Calculated properties

Within r2SCAN+rVV10, the reaction O-H* + Si(nPr)Cl3 → O-Si(nPr)Cl2* + HCl (first ligand exchange) on a-SiO2 with 4.1 OH/nm² (1.45 nm² cell) (remark: one patch of a glass that a learned potential made) is found to have a d(H–Cl) at the TS (bond formed) of 2.52 Å, a d(Si–O) at the TS (bond formed) of 1.91 Å, a d(H–O) at the TS (bond formed) of 1.44 Å, a R(O-H) in the transition-state geometry, shorter of the two bonds broken of 0.98 Å, a TS bond length of the longer of the two O–H bonds that are cleaved of 1.04 Å and a TS bond length of the Si–Cl bond that is cleaved of 2.33 Å.